With r2SCAN, we obtain for Mg substituting for Al (site 5 of 7) in Al7As6Sb [Cm] (1 in 21) a unit cell dimension a of 13.57 angstrom, a b-axis lattice constant of 4.022 angstrom, a c-axis length of 12.31 angstrom, a mean distance between the dopant and its 4 nearest neighbours of 2.577 angstrom and an atomic volume change ΔΩ/Ω_0 of 0.554 %. With r2SCAN, we obtain for selenium incorporated on the tellurium sublattice (next to 1 Ag and 2 In) in tetragonal AgIn₅Te₈ [P-42m] (on 1 of 16 sublattice sites) a unit cell dimension a of 6.256 angstrom, a c-axis length of 12.73 angstrom, a mean distance between the dopant and its 3 nearest neighbours of 2.635 angstrom and an atomic volume change ΔΩ/Ω_0 of -1.200 %. Calculations on Na substituting for Si in C40 TaSi2 [P6422] (5.56% Na) with r2SCAN yield a unit cell dimension a of 4.804 angstrom, a c-axis length of 6.623 angstrom, a mean distance between the dopant and its 14 nearest neighbours of 2.884 angstrom and an atomic volume change ΔΩ/Ω_0 of 2.094 %. With PBEsol, we obtain for Zn substituting for Co (site 4 of 4) in Co2AgCu2 [P3m1] (8.33% Zn) a unit cell dimension a of 2.592 angstrom, a c-axis length of 21.02 angstrom, a mean distance between the dopant and its 12 nearest neighbours of 2.567 angstrom and an atomic volume change ΔΩ/Ω_0 of 0.636 %. With r2SCAN, we obtain for cobalt incorporated on the nickel sublattice in trigonal Ni₂Cu₄Al₉ [P-3m1] (on 1 of 6 sublattice sites) a unit cell dimension a of 4.085 angstrom, a c-axis length of 14.70 angstrom, a mean distance between the dopant and its 11 nearest neighbours of 2.531 angstrom and an atomic volume change ΔΩ/Ω_0 of -0.090 %. Calculations on SrHgO2 [R-3m] with PBEsol yield a unit cell dimension a of 3.825 angstrom and a c-axis length of 19.01 angstrom. With r2SCAN, we obtain for fluorine incorporated on the nitrogen sublattice in anti-NiAs-type NbN (25% F-doped) a unit cell dimension a of 2.945 angstrom, a c-axis length of 6.140 angstrom, a mean distance between the dopant and its 6 nearest neighbours of 2.539 angstrom and an atomic volume change ΔΩ/Ω_0 of 8.178 %. With r2SCAN, we obtain for Rh substituting for Pb (6-fold site) in Pb3O4 [P42/mbc] (1 in 12) a unit cell dimension a of 8.824 angstrom, a c-axis length of 6.531 angstrom, a mean distance between the dopant and its 6 nearest neighbours of 2.008 angstrom and an atomic volume change ΔΩ/Ω_0 of -3.256 %. Calculations on antimony incorporated on the phosphorus sublattice in beta′-LiNiPO₄ (on 1 of 6 sublattice sites) with r2SCAN yield a unit cell dimension a of 5.439 angstrom, a b-axis lattice constant of 8.248 angstrom, a c-axis length of 6.120 angstrom, a mean distance between the dopant and its 4 nearest neighbours of 1.875 angstrom and an atomic volume change ΔΩ/Ω_0 of 3.546 %. Calculations on monoclinic Al₂PSb [Cm] with HSE06 yield a unit cell dimension a of 13.63 angstrom, a b-axis lattice constant of 4.111 angstrom, a c-axis length of 11.62 angstrom and a conventional-cell β of 115.2 °. Calculations on Cd substituting for Si in fluorite-type CoSi2 [Fm-3m] (12.5% Cd) with r2SCAN yield a unit cell dimension a of 5.431 angstrom, a mean distance between the dopant and its 4 nearest neighbours of 2.487 angstrom and an atomic volume change ΔΩ/Ω_0 of 6.668 %. Calculations on triclinic HfCr₃C₂N₂ [P-1] with r2SCAN yield a unit cell dimension a of 2.867 angstrom, a b-axis lattice constant of 4.911 angstrom, a c-axis length of 5.954 angstrom, a ρ of 8.656 g/cm3, an average nearest-neighbor distance ⟨d_NN⟩ of 2.045 angstrom and a mean nearest-neighbour (NN) distance of hafnium for a coordination number of 6 of 2.196 angstrom. Calculations on nitrogen incorporated on the oxygen sublattice (next to 1 Ge) in tetragonal U₂SiGeO₈ [I-4] (6.25% N-doped) with PBEsol yield a unit cell dimension a of 5.011 angstrom, a c-axis length of 10.95 angstrom, a mean separation between the doped site and its nearest neighbour (NN) of 1.801 angstrom and an atomic volume change ΔΩ/Ω_0 of -0.848 %. With r2SCAN, we obtain for TiCoAl4 [Amm2] a unit cell dimension a of 3.824 angstrom, a b-axis lattice constant of 3.925 angstrom and a c-axis length of 11.40 angstrom. With r2SCAN, we obtain for bismuth incorporated on the sulfur sublattice (site 1 of 3) in wurtz-stannite Cu₂CdSiS₄ (on 1 of 16 sublattice sites) a unit cell dimension a of 7.636 angstrom, a b-axis lattice constant of 6.572 angstrom, a c-axis length of 6.294 angstrom, a mean distance between the dopant and its 4 nearest neighbours of 2.665 angstrom and an atomic volume change ΔΩ/Ω_0 of 3.289 %. Calculations on copper incorporated on the manganese sublattice in orthorhombic MgMnSn₄ [Fmmm] (on 1 of 4 sublattice sites) with PBEsol yield a unit cell dimension a of 9.471 angstrom, a b-axis lattice constant of 9.503 angstrom, a c-axis length of 11.42 angstrom, a mean distance between the dopant and its 10 nearest neighbours of 2.870 angstrom and an atomic volume change ΔΩ/Ω_0 of 0.201 %.